Formula	Symmetry	Method	Result
CdFH	Fmmm	r2SCAN+rVV10 shifted to the HSE06 gap	calculated absorption onset energy minus bandgap 0.00 eV; direct-transition absorption onset at α = 10 × 10⁴ cm⁻¹ 2.94 eV; 589 nm absorption coefficient due to k-conserving transitions 5.4 per μm; ideal solar cell efficiency for a 0.5 μm thick absorber with direct absorption only 30.8 %
Au2GaZn	P4/mmm	r2SCAN	colour parameter L* 90; a* value 0.00; CIELAB b* 3; C* (CIELAB color) 3
ZrRh5Al4	P4/mmm	r2SCAN	volume-specific absorption cross-section σ_abs/V of a small sphere in H₂O (400–700 nm) 17 μm²/μm³; volume-specific absorption cross-section σ_abs/V of a small sphere in H₂O (700–1350 nm) 5.3 μm²/μm³
Tl3Cd2VF9	P-3m1	r2SCAN+U	mean atoms-in-molecules (AIM) charge on Tl 0.88 e; mean atoms-in-molecules (AIM) charge on Cd 1.50 e; mean atoms-in-molecules (AIM) charge on V 1.62 e; mean atoms-in-molecules (AIM) charge on F -0.81 e